zinc-blende SnGe, 119Sn Mössbauer spectrum | DFT-r2SCAN | isomer shift against CaSnO3 or SnO2 (Sn): 1.89 mm/s | quadrupole splitting (Sn): 0.00 mm/s
YPtCuGe2 (yttrium platinum copper germanide) (I-4m2, no. 119) | DFT-r2SCAN | absorption of a small sphere in water (400 to 700 nm): 17 μm²/μm³ | absorption of a small sphere in water (700 to 1350 nm): 7.5 μm²/μm³
Ag2NiPdF6 (silver nickel palladium fluoride) (P-1, no. 2) | r2SCAN+U | energy of formation: -1.57 eV/atom
Rb2Na(CO3)2 (R-3m, no. 166) | DFT-r2SCAN | interband ε2 (0.5 eV): 0.00 | interband ε2 (0.75 eV): 0.00 | interband ε2 (1 eV): 0.00 | interband ε2 (1.25 eV): 0.32 | interband ε2 (1.5 eV): 2.6 | interband ε2 (2 eV): 1.5
C5H5CdCl3N4 (P21/c, no. 14) | r2SCAN+rVV10 shifted to the HSE06 gap | refractive index at 589 nm (along b): 1.67 | refractive index at 589 nm (at 29° from c): 1.85 | refractive index at 589 nm (at 22° from a): 1.95
intermetallic Sc3Ag2In (P4/mmm, no. 123) | DFT-r2SCAN | mean Bader charge (Sc): 1.49 e | mean Bader charge (Ag): -1.56 e | mean Bader charge (In): -1.35 e
RbLiBrCl (Cmcm, no. 63) | r2SCAN+rVV10 | distance to the next valence band: 0.21 eV
Mn2Rh4GaGe (R-3m) | DFT-r2SCAN | mean Bader basin volume (Mn): 9.9 Å³ | mean Bader basin volume (Rh): 16.4 Å³ | mean Bader basin volume (Ga): 11.4 Å³ | mean Bader basin volume (Ge): 12.7 Å³
Cu2MgSiSe2S2 (C2, no. 5) | DFT-r2SCAN | mean electron mass: 0.23 m_e
C12H11BrN2O (P-1, no. 2) | r2SCAN+rVV10 | distance to the next valence band: 0.13 eV
C10H10N2O3 (P21, no. 4) | r2SCAN+rVV10 | mean electron mass: 5.20 m_e
Na3AmF8 (sodium americium fluoride) (I4/mmm, no. 139) | DFT-r2SCAN | field gradient Vzz (F): 8.90 ×10²¹ V/m² | field gradient's asymmetry (F): 0.02
Ge2WF8 (P-1) | r2SCAN+U+rVV10 | net moment: 0.00 μB/atom
Y2Co4Ge3P (P4mm, no. 99) | DFT-r2SCAN | states at the Fermi level: 0.45 per eV per atom
KYTeSe (R3m) | r2SCAN+rVV10 | distance to the next valence band: 0.00 eV
NaUVO6 (sodium uranium vanadium oxide) (P21/c, no. 14) | DFT-r2SCAN | nearest neighbours (V–O): 1.60 Å | nearest neighbours (U–O): 1.80 Å | nearest neighbours (Na–O): 2.39 Å
Y2Nb3Ge4 (yttrium niobium germanide) (Pnma, no. 62) | DFT-r2SCAN | field gradient Vzz (Y): -2.21 ×10²¹ V/m² | field gradient's asymmetry (Y): 0.49
Na4VO4 (P-1) | r2SCAN+U | hole mass (at 23° from [1−1−1]): 17 m_e | hole mass (at 23° from [11−1]): 26 m_e
C15H17F2NO (P-1, no. 2) | r2SCAN+rVV10 | hole mass (at 8° from a): 3.0 m_e | hole mass (at 13° from the normal to the ac plane): 8.6 m_e
Y6GaSe5 (C2/m) | DFT-r2SCAN | band centre from the Fermi level (filled shells, Se 4p): -4.99 eV
intermetallic Ti5CoPd4 (Pmm2, no. 25) | DFT-r2SCAN | net moment: 0.00 μB/atom
RbCrVI6 (rubidium chromium vanadium iodide) (P312, no. 149) | r2SCAN+U+rVV10 | quadrupole coupling size (Cr): 0.847 MHz | highest NQR line (Cr): 0.424 MHz | field gradient Vzz (V): 0.30 ×10²¹ V/m² | field gradient's asymmetry (V): 0.00 | quadrupole coupling size (V): 0.374 MHz | highest NQR line (V): 0.080 MHz
Sr2Rh3CuSb4 (strontium rhodium copper antimonide) (P-4m2, no. 115) | DFT-r2SCAN | absorption of a small sphere in water (400 to 700 nm): 29 μm²/μm³ | absorption of a small sphere in water (700 to 1350 nm): 7.5 μm²/μm³
Zr4AuGaN2 (zirconium gold gallium nitride) (P-6m2, no. 187) | DFT-r2SCAN | colour CIELAB (L*): 78 | colour CIELAB (a*): 1 | colour CIELAB (b*): 6 | colour CIELAB (C*): 7